Simulation summary

BaSrP2O7 in Pnma | r²SCAN | shear modulus G: 30.9 GPa | Young's modulus (Y): 79.3 GPa | Poisson ratio (ν): 0.29 | density: 3.88 g/cc | K: 61.0 GPa | universal anisotropic index: 0.11
monoclinic LaGeO3Cl in C2/m, no. 12 | r²SCAN | electron effective mass me* at 9° from a: 0.61 m₀ | effective mass of electrons along the crystallographic b axis: 0.66 m₀ | effective mass of electrons at an angle of 9° to the normal of the ab plane: 1.5 m₀
RbLaHgTe3 in Cmcm | r2SCAN+rVV10 | magnitude of the La quadrupole coupling constant: 23.9 MHz | La NQR frequency ν_NQR (highest line): 5.10 MHz
orthorhombic MgMnO4 in C2221, no. 20 | r2SCAN+U | Vzz(Mg): -0.43 ×10²¹ V/m² | magnesium electric field gradient (EFG) asymmetry parameter: 0.94 | magnitude of the Mg quadrupole coupling constant: 2.09 MHz | Mg NQR frequency ν_NQR (highest line): 0.558 MHz | Vzz(Mn): 5.68 ×10²¹ V/m² | manganese electric field gradient (EFG) asymmetry parameter: 0.84
orthorhombic Pd5Zn2Si in Pbam, no. 55 | r²SCAN | NN Pd–Si separation: 2.41 Å | NN Pd–Zn separation: 2.58 Å
CsTl2SbCl6 in R3 | HSE | calculated minimum direct band gap: 3.90 eV | calculated energy gap including spin-orbit interaction: 3.70 eV | calculated lowest direct energy gap with spin–orbit effects: 3.75 eV
monoclinic Zr2GaSi in P21/m, no. 11 | r²SCAN | DOS(EF): 0.40 per eV per atom
monoclinic CsNbBr6 in C2/c, no. 15 | r2SCAN with spin–orbit coupling | valence-band spin-splitting energy: 0.00 meV | valence-band spin-splitting coefficient α: 0.00 eV Å | spin-orbit-induced spin splitting in the conduction band: 0.00 meV | conduction-band spin-splitting coefficient α: 0.00 eV Å